## Cd2Mg3Zn5Te10 [Pm]
PBE+D3 results
harmonic mean of the directional hole effective masses: 0.282 m0

## Mg3Al2Si3N8 [Pm]
LDA results
remark: doubtful
harmonic mean of the directional hole effective masses: 1.343 m0

## trigonal ordered In0.5Ga0.5S [P-3m1], sheet, thickness of 3 layers
PBE+D3(BJ) results
harmonic mean of the directional hole effective masses: 4.076 m0

## monoclinic Na2H8AsPO10 [Pm]
PBEsol results
remark: doubtful
harmonic mean of the directional hole effective masses: 9.114 m0

## monoclinic ordered W0.5Mo0.5S2 [Cm], sheet, 1-layer
PBE results
harmonic mean of the directional hole effective masses: 2.466 m0

## monoclinic MgZn2Cd3O6 [Cm]
PBEsol results
harmonic mean of the directional hole effective masses: 0.312 m0
excess enthalpy over a mechanical mixture of P31m MgZn5O6 and P31m MgCd5O6: 3.561 meV per atom

## monoclinic TiPt2S2Se4 [Cm], sheet, thickness of 2 layers
GLLB-SC results
harmonic mean of the directional hole effective masses: 0.460 m0

## triclinic InGaSc2Al4O12 [P-1]
PBE results
harmonic mean of the directional hole effective masses: 1.280 m0
G_Hill: 65.01 GPa
aggregate Young's modulus Y (VRH): 168.9 GPa
frequency of the highest optical mode at Γ in the computed cell: 767.4 1/cm

## Rb2Au2I5Cl [Cm]
PBEsol results
remark: doubtful
harmonic mean of the directional hole effective masses: 0.230 m0

## InGaBAl3P6 [Cm]
rSCAN results
harmonic mean of the directional hole effective masses: 0.354 m0

## orthorhombic ordered Si0.5Ge0.5C7 [Imm2]
PBE results
harmonic mean of the directional hole effective masses: 0.534 m0
excess enthalpy over a mechanical mixture of Amm2 SiC7 and Amm2 GeC7: 2.008 meV per atom

## tetragonal scandium orthoniobate (ScNbO4) [I-4m2]
PBEsol results
remark: doubtful
harmonic mean of the directional hole effective masses: 2.056 m0

## monoclinic SnPtS2Se2 [Pm]
LDA results
harmonic mean of the directional hole effective masses: 0.441 m0

## rhombohedral WSSe [R3m]
optB86b-vdW results
harmonic mean of the directional hole effective masses: 0.709 m0

## InAlGa2P4 [Cm]
WC results
harmonic mean of the directional hole effective masses: 0.256 m0

## monoclinic ordered W0.5Mo0.5O3 [Pm]
PBEsol results
remark: doubtful
harmonic mean of the directional hole effective masses: 1.733 m0